DFT results

Task: estimate the MVS result for Zr4SnSe5Te5 [P3m1].
Answer: density of states within about 0.4 eV of the Fermi level 0.151 states/eV per atom

Q: What does PET-OMat-S (machine-learned potential) give for a neutral vacant nickel site in Ni6BSn2 [Fm-3m] (relative to the pure elements, supercell of 36 atoms)?
A: The formation energy is 0.91 eV.

Task: estimate the HSE result for Cs2BaSn2Te4 [C2/m].
Answer: lattice constant a 19.70 Å, lattice constant b 4.564 Å and lattice constant c 9.788 Å

Task: estimate the PBEsol+DMFT result for a neutral Co vacancy (next to 6 Te) in Co3Te4 [R-3m] (28-atom cell).
Answer: largest lasting moment of a d shell in the paramagnet 0.470 μB and largest instantaneous moment of a d shell 1.484 μB